Simulation summary

Crystal; Case; Functional; Remark; Result
amorphous SiOCN with 11% H (modelled as Si40O40N18C10H14); reaction Si-N + HBr → Si-Br + H-N of one molecule with one Si-N bond, at one 1.75 Å bond picked for a low transition state and for a low product, with the attacked Si bonded to 2 O and 2 N, and the leaving N to 3 Si at angles of 125° and 126° to the bond, in the product; r2SCAN+rVV10; the glass is a bond-switching model; "d(Si–N) between the attacked and leaving atoms 3.15 angstrom; distance between the attacked Si and the Br of the molecule 2.17 angstrom; Br(molecule)–H(transferred) distance 3.16 angstrom; N(leaving)–H(transferred) distance 1.01 angstrom"
Si2N2O in the amorphous state; reaction Si-N + H2S → Si-SH + H-N of one molecule with one Si-N bond, IS, molecule in place beside a typical 1.75 Å Si–N bond, Si site with 1 O and 3 N, leaving N bonded to 3 Si at 87° and 134° to the bond; r2SCAN+rVV10; a learned potential made the glass; "d(Si–N) between the attacked and leaving atoms 1.75 angstrom; distance between the attacked Si and the S of the molecule 4.59 angstrom; S(molecule)–H(transferred) distance 1.34 angstrom; N(leaving)–H(transferred) distance 5.38 angstrom"
Hf2Si2O5N2 in the amorphous state; reaction Si-N + HCl → Si-Cl + H-N of one molecule with one Si-N bond, at one 1.75 Å bond picked for a low transition state, with the attacked Si bonded to 2 O and 2 N, and the leaving N to 3 Si at angles of 110° and 120° to the bond, in the product; r2SCAN+rVV10; "a learned potential made the glass; other bonds change too; the attacked bond doesn't fully break"; "d(Si–N) between the attacked and leaving atoms 2.12 angstrom; distance between the attacked Si and the Cl of the molecule 2.22 angstrom; Cl(molecule)–H(transferred) distance 2.28 angstrom; N(leaving)–H(transferred) distance 1.03 angstrom"